Relaxed structures from a DFT study of these cases:
- interstitial B in Ta2AlC (P63/mmc); B takes a site of C and pushes that atom out
- a neutral Al vacancy in Ta2AlC (P63/mmc)
- B trapped at a vacancy of Al in Ta2AlC (P63/mmc)
- a neutral C vacancy in Ta2AlC (P63/mmc)
- B trapped at a vacancy of C in Ta2AlC (P63/mmc)
- a neutral Ta vacancy in Ta2AlC (P63/mmc)
- B trapped at a vacancy of Ta in Ta2AlC (P63/mmc)
- B migration by the interstitial mechanism in Ta2AlC (P63/mmc); at rest B takes a site of C and pushes that atom out

They can include metastable forms, forms that only their symmetry keeps from distorting, and reference structures, such as a clean host or a free molecule. Many lattices were held, and may come from another functional. Learned potentials proposed many of the starting structures, and made any amorphous part.

A supercell (32 Al, 1 B, 32 C and 63 Ta atoms), relaxed in r2SCAN:
128
Lattice="6.1563 10.663 0 -6.1563 10.663 0 0 0 13.9357" pbc="T T T"
C 0 0.005 0.015
C -1.521 2.672 0.048
C 1.521 2.672 0.048
C -3.06 5.323 0.041
C 3.06 5.324 0.04
C -1.538 7.995 0.006
C 1.538 7.995 0.006
C -3.086 10.665 0.002
C 3.086 10.665 0.001
C -1.542 13.327 0.015
C 1.542 13.327 0.015
C 0 15.992 0.01
C -1.539 18.658 0.006
C 1.539 18.658 0.006
C 0 5.324 0.054
Al 0 1.754 1.232
Ta -3.076 7.095 1.267
Ta 0 7.115 1.28
Ta 3.076 7.095 1.267
Ta -4.637 9.777 1.251
Ta -1.543 9.77 1.254
Ta 1.542 9.77 1.254
Ta 4.637 9.777 1.251
Ta -3.115 12.439 1.259
Ta 0 12.439 1.258
Ta 3.115 12.439 1.259
Ta -1.545 15.099 1.268
Ta 1.545 15.099 1.268
Ta 0 17.759 1.268
Ta -1.481 4.404 1.373
Ta 1.481 4.404 1.373
B 0 4.38 3.521
Al -1.586 6.295 3.482
Al 1.586 6.295 3.482
Al -3.095 8.916 3.483
Al 0 8.906 3.482
Al 3.095 8.916 3.483
Al -1.542 11.534 3.481
Al 1.542 11.534 3.481
Al -4.71 11.618 3.485
Al 4.71 11.618 3.485
Al -3.007 14.148 3.479
Al 3.008 14.148 3.479
Al 0 14.221 3.484
Al -1.54 16.884 3.484
Al 1.54 16.884 3.484
Al 0 19.567 3.48
Ta -1.499 4.431 5.6
Ta 1.499 4.431 5.6
Ta 0 1.749 5.694
Ta -3.07 7.096 5.703
Ta 0 7.124 5.693
Ta 3.07 7.096 5.703
Ta -4.612 9.755 5.714
Ta -1.538 9.767 5.712
Ta 1.538 9.767 5.712
Ta 4.612 9.755 5.714
Ta -3.083 12.426 5.702
Ta 0 12.43 5.707
Ta 3.083 12.426 5.701
Ta -1.545 15.096 5.706
Ta 1.545 15.096 5.706
Ta 0 17.762 5.706
C -1.537 2.674 6.93
C 1.537 2.674 6.93
C -3.062 5.325 6.937
C 0 5.332 6.915
C 3.062 5.325 6.937
C 0 0.005 6.961
C -1.537 7.996 6.968
C 1.537 7.996 6.968
C -3.08 10.661 6.972
C 0 10.664 6.974
C 3.08 10.661 6.972
C -1.541 13.328 6.962
C 1.541 13.328 6.962
C 0 15.993 6.964
C -1.539 18.658 6.97
C 1.539 18.658 6.97
Ta 0 3.57 8.188
Ta -1.536 6.216 8.205
Ta 1.536 6.216 8.204
Ta -3.073 8.891 8.231
Ta 0 8.893 8.236
Ta 3.073 8.891 8.231
Ta -4.617 11.568 8.22
Ta -1.54 11.565 8.23
Ta 1.54 11.565 8.23
Ta 4.617 11.568 8.22
Ta -3.091 14.229 8.204
Ta 0 14.225 8.224
Ta 3.091 14.229 8.204
Ta -1.545 16.887 8.224
Ta 1.545 16.887 8.224
Ta 0 19.56 8.229
Al 0 1.796 10.447
Al -1.528 4.438 10.454
Al 1.529 4.438 10.454
Al -3.064 7.096 10.457
Al 0 7.089 10.456
Al 3.064 7.096 10.457
Al -4.616 9.786 10.456
Al -1.543 9.777 10.457
Al 1.543 9.777 10.457
Al 4.616 9.786 10.455
Al 0 12.439 10.458
Al -3.088 12.451 10.455
Al 3.088 12.451 10.455
Al -1.55 15.099 10.455
Al 1.55 15.099 10.455
Al 0 17.761 10.455
Ta 0 3.559 12.715
Ta -1.533 6.21 12.71
Ta 1.533 6.21 12.71
Ta -3.081 8.895 12.682
Ta 0 8.891 12.676
Ta 3.081 8.894 12.682
Ta -4.632 11.571 12.689
Ta -1.551 11.564 12.686
Ta 1.551 11.564 12.686
Ta 4.632 11.571 12.689
Ta -3.09 14.23 12.701
Ta 0 14.222 12.688
Ta 3.09 14.229 12.701
Ta -1.546 16.888 12.687
Ta 1.546 16.888 12.688
Ta 0 19.553 12.669
C 0 10.667 13.934
